{"compound": "ZrSe3 (zirconium triselenide)", "space_group": "P2_1/m, no. 11", "system": "(001) slab", "method": "the study of adsorption in HSE06+D4 (starting from r2SCAN+rVV10's structures)", "ΔE_ads(CO) at the HSE06-D4 level [eV]": -0.13}
{"compound": "BiRbO2(010) slab", "space_group": "C2/c, no. 15", "method": "the study of adsorption in HSE06+D4 (starting from r2SCAN+rVV10's structures)", "ΔE_ads(CO) at the HSE06-D4 level [eV]": -0.61}
{"compound": "RbSb(100) slab", "space_group": "P2_1/c, no. 14", "method": "the study of adsorption in HSE06+D4 (starting from r2SCAN+rVV10's structures)", "ΔE_ads(CO) at the HSE06-D4 level [eV]": -0.24}
{"compound": "NiCs2Sb2(010) slab", "space_group": "Cmcm, no. 63", "method": "the study of adsorption in HSE06+D4 (starting from r2SCAN's structures)", "ΔE_ads(CO) at the HSE06-D4 level [eV]": -0.25}
{"compound": "BeMo2B(111) slab", "space_group": "Amm2, no. 38", "method": "the study of adsorption in HSE06+D4 (starting from r2SCAN's structures)", "remark": "on one of two sides that nearly tie", "ΔE_ads(CO) at the HSE06-D4 level [eV]": -2.23}
{"compound": "Tl6SnBr8", "space_group": "R-3", "system": "(0001) surface", "method": "the study of adsorption in HSE06+D4 (starting from r2SCAN+rVV10's structures)", "ΔE_ads(CO) at the HSE06-D4 level [eV]": -0.19}
{"compound": "Mn2CoLi3O6(10-1) slab", "space_group": "C2, no. 5", "method": "the study of adsorption in HSE06+D4 (starting from r2SCAN's structures)", "ΔE_ads(CO) at the HSE06-D4 level [eV]": -0.51, "ΔE_ads(H2O) at the HSE06-D4 level [eV]": -0.91, "HSE06+D4 adsorption energy difference (CO minus H2O) [eV]": 0.40}
{"compound": "scheelite-type zirconium germanate(001) slab", "method": "the study of adsorption in HSE06+D4 (starting from r2SCAN's structures)", "ΔE_ads(CO) at the HSE06-D4 level [eV]": -0.39}
{"compound": "Be3Mo2B2(010) slab", "space_group": "Cmmm, no. 65", "method": "the study of adsorption in HSE06+D4 (starting from r2SCAN's structures)", "remark": "on one of two sides that nearly tie", "ΔE_ads(CO) at the HSE06-D4 level [eV]": -1.36}
{"compound": "AlPt7Sr2As3(001) slab", "space_group": "I-4m2, no. 119", "method": "the study of adsorption in HSE06+D4 (starting from r2SCAN's structures)", "ΔE_ads(CO) at the HSE06-D4 level [eV]": -1.725}
{"compound": "MgKP(001) slab", "space_group": "P4/nmm, no. 129", "method": "the study of adsorption in HSE06+D4 (starting from r2SCAN+rVV10's structures)", "ΔE_ads(CO) at the HSE06-D4 level [eV]": -0.25}
{"compound": "Hg4CdTeSe4", "space_group": "R3m", "system": "(11-20) surface, slab: large", "method": "the study of adsorption in HSE06+D4 (starting from r2SCAN+rVV10's structures)", "ΔE_ads(CO) at the HSE06-D4 level [eV]": -0.31}